First-principles data

trigonal ordered Mg<sub>0.5</sub>Zn<sub>0.5</sub>O (P3m1), neutral vacancy on the O sublattice (site 5 of 6), 48-atom cell / GGA-PBEsol / average outward relaxation of the first-neighbor shell around the defect -0.191 Å / max. displacement of host atoms 0.304 Å
orthorhombic platinum digermanide (Pnnm), (010) facet, 15.5 Å film / AM05 (remark: doubtful: it includes the strain energy of another functional's geometry) / surface energy σ 1.20 J m⁻²
orthorhombic Na<sub>2</sub>NiCl<sub>4</sub> (Pbam) / GGA-PBE / electron effective mass 2.62 m0
tetragonal BaPtSi<sub>3</sub> (I4mm) / r²SCAN / cell length a 4.428 Å / c-axis lattice parameter 10.05 Å; vs measured: a = 4.401, c = 10.013 Å (BaNiSn3 type)
orthorhombic ordered Ta<sub>0.5</sub>Nb<sub>0.5</sub>As<sub>0.5</sub>P<sub>0.5</sub> (Imm2) / MACE-MPA-0 (machine-learned potential) / V/N 16.5 Å^3/atom
orthorhombic Mn<sub>2</sub>CoCuAl<sub>4</sub> (Pmmm) / GGA-PBEsol / V/N 12.3 Å^3/atom
TiNiSi (F-43m) / MACE-MPA-0 (machine-learned potential) (remark: without LO-TO splitting) / ω<sub>max</sub>(Γ) 316 1/cm
rhombohedral nickel trialuminide (R-3m), (11-20) facet, 5.6 Å film / vdW-DF-cx / electronic density of states near the Fermi level (within about 0.2 eV) 0.467 states/eV per atom
Ag2CeYSe4 (C2/m), neutral Ag vacancy, 32-atom cell, from the pure elements / GGA-PBEsol / energy of formation -0.85 eV
rock-salt ScP (Fm-3m), neutral Sc interstitial, 32-atom cell, P-rich / PW91 (remark: doubtful: it includes the strain energy of another functional's geometry) / energy of formation 7.18 eV
chromium(III) chloride, substitutional Mg on the Cr site in a sheet, 1 in 8 / revPBE / net magnetic moment of the simulation cell (spin only) 20 μ_B / maximum local spin moment 2.844 μ_B
monoclinic ordered Ga<sub>0.5</sub>Al<sub>0.5</sub>P<sub>0.75</sub>As<sub>0.25</sub> (Cm), (010) facet, 5.9 Å film / WC / conduction band minimum below the vacuum level 4.45 eV